{"formula": "trigonal CoRh7Ru6", "sg": "P3m1", "case": "+2% biaxial strain in the (0001) plane, other dimensions held", "xc": "DFT (PBE)", "density of states within about 0.4 eV of the Fermi energy [states/eV per atom]": 1.292, "spin polarization near the Fermi level [%]": -1.53, "largest single-site spin moment (m_max) [μB]": 1.608, "avg. in-plane stress (+ = tension) [GPa]": 11.41}
{"formula": "cubic CrS2", "sg": "Fd-3m", "case": "started as Fd-3m", "xc": "DFT (LDA)", "density of states within about 0.4 eV of the Fermi energy [states/eV per atom]": 0.681, "spin polarization near the Fermi level [%]": 74.05, "largest single-site spin moment (m_max) [μB]": 2.376, "energy relative to the 1T phase [meV atom⁻¹]": 36.44}
{"formula": "orthorhombic FeGe2", "sg": "Fmmm", "case": "+2% biaxial strain in the (110) plane, other dimensions held", "experiment": "unstrained FeGe2 (I4/mcm): ordered moment 1 μB (for Fe, 4.2 K, approximate)", "xc": "DFT (PBE)", "remark": "doubtful: the run may have ended in a false, metastable or unconverged electronic or spin state", "density of states within about 0.4 eV of the Fermi energy [states/eV per atom]": 0.487, "largest single-site spin moment (m_max) [μB]": 1.393}
{"formula": "MnZn3", "sg": "P4/mmm", "experiment": "MnZn3 (α): ordered moment 2.5 μB (for Mn, neutron diffraction)", "xc": "LAK", "density of states within about 0.4 eV of the Fermi energy [states/eV per atom]": 0.343, "largest single-site spin moment (m_max) [μB]": 3.662}
{"formula": "monoclinic Se8Sn3Ta", "sg": "P2/m", "xc": "DFT (LDA)", "density of states within about 0.4 eV of the Fermi energy [states/eV per atom]": 0.237}
{"formula": "hexagonal Al3Ga3La2Pd4", "sg": "P6/mmm", "xc": "DFT (r2SCAN)", "density of states within about 0.4 eV of the Fermi energy [states/eV per atom]": 0.408}
{"formula": "cubic Os2RbS6", "sg": "Fd-3m", "xc": "DFT (r2SCAN)", "density of states within about 0.4 eV of the Fermi energy [states/eV per atom]": 0.883}
{"formula": "monoclinic CGe11", "sg": "Cm", "xc": "DFT (r2SCAN)", "density of states within about 0.4 eV of the Fermi energy [states/eV per atom]": 0.072}
{"formula": "rhombohedral Au2IO3", "sg": "R-3m", "xc": "DFT (PBEsol)", "remark": "doubtful", "density of states within about 0.4 eV of the Fermi energy [states/eV per atom]": 0.743}
{"formula": "NbPt3S6Se2", "sg": "P2/m", "xc": "LDA (VWN)", "remark": "doubtful", "density of states within about 0.4 eV of the Fermi energy [states/eV per atom]": 0.367}
{"formula": "monoclinic C5Hf2Mo2Nb2", "sg": "Cm", "case": "+0.8% biaxial strain in the (001) plane", "xc": "DFT (r2SCAN)", "density of states within about 0.4 eV of the Fermi energy [states/eV per atom]": 0.338, "strain energy per atom [meV atom⁻¹]": 2.292, "avg. in-plane stress (+ = tension) [GPa]": 3.750}
{"formula": "orthorhombic Si11Sn", "sg": "C222", "case": "+0.75% biaxial strain in the (001) plane", "xc": "DFT (PBEsol)", "density of states within about 0.4 eV of the Fermi energy [states/eV per atom]": 0.366, "avg. in-plane stress (+ = tension) [GPa]": 1.696}
{"formula": "trigonal B3C3MoNb5", "sg": "P3m1", "case": "at 7.5 GPa", "xc": "MS2", "density of states within about 0.4 eV of the Fermi energy [states/eV per atom]": 0.413}
{"formula": "W3ReS2Se6", "sg": "P3m1", "xc": "GFN1-xTB (tight binding)", "remark": "doubtful: it relaxed to a cell whose proportions differ from the given one's by over 8%", "density of states within about 0.4 eV of the Fermi energy [states/eV per atom]": 0.282, "shear modulus (VRH average) [GPa]": 27.02, "Young's modulus (Voigt–Reuss–Hill average) [GPa]": 68.20, "single-crystal elastic constant C11 [GPa]": 125.5, "single-crystal elastic constant C12 [GPa]": 29.61, "single-crystal elastic constant C13 [GPa]": 12.35}
{"formula": "hexagonal BiIn3Pd8", "sg": "P-6m2", "xc": "DFT (PBEsol)", "density of states within about 0.4 eV of the Fermi energy [states/eV per atom]": 0.454}
{"formula": "monoclinic Mo3NbS3Se2Te3", "sg": "Pm", "case": "+2.25% uniaxial strain along [100], other dimensions held", "xc": "PBE+D3(BJ)", "remark": "doubtful", "density of states within about 0.4 eV of the Fermi energy [states/eV per atom]": 0.286}
{"formula": "Mo3ReS6Se2", "sg": "P3m1", "case": "+4.5% biaxial strain in the (0001) plane, other dimensions held", "xc": "GFN1-xTB (tight binding)", "remark": "doubtful: it relaxed to a cell whose proportions differ from the given one's by over 8%", "density of states within about 0.4 eV of the Fermi energy [states/eV per atom]": 0.254, "strain energy per atom [meV atom⁻¹]": 39.06, "avg. in-plane stress (+ = tension) [GPa]": 7.102}
{"formula": "trigonal CSi3", "sg": "P3m1", "case": "at 1.5 GPa", "xc": "DFT (r2SCAN)", "density of states within about 0.4 eV of the Fermi energy [states/eV per atom]": 0.150}
{"formula": "hexagonal Mg2Sr", "sg": "P63/mmc", "xc": "DFT (LDA)", "density of states within about 0.4 eV of the Fermi energy [states/eV per atom]": 0.736}
{"formula": "MgFeO2", "sg": "Pmmm", "case": "-0.5% biaxial strain in the (001) plane", "xc": "DFT (LDA)", "remark": "doubtful", "density of states within about 0.4 eV of the Fermi energy [states/eV per atom]": 0.692}
{"formula": "spinel Co2NiS4", "case": "-0.75% biaxial strain in the (001) plane", "xc": "DFT (PBE)", "density of states within about 0.4 eV of the Fermi energy [states/eV per atom]": 0.530}
{"formula": "orthorhombic AgF2", "xc": "rev-vdW-DF2", "density of states within about 0.4 eV of the Fermi energy [states/eV per atom]": 0.561}
{"formula": "monoclinic Mo2Te8TiV", "sg": "Pm", "case": "-3.6% biaxial strain in the (001) plane", "xc": "vdW-DF-cx", "density of states within about 0.4 eV of the Fermi energy [states/eV per atom]": 0.526}
{"formula": "orthorhombic PdSSe", "sg": "Pca21", "case": "+1% biaxial strain in the (001) plane", "xc": "DFT (PBE)", "remark": "doubtful", "density of states within about 0.4 eV of the Fermi energy [states/eV per atom]": 0.252}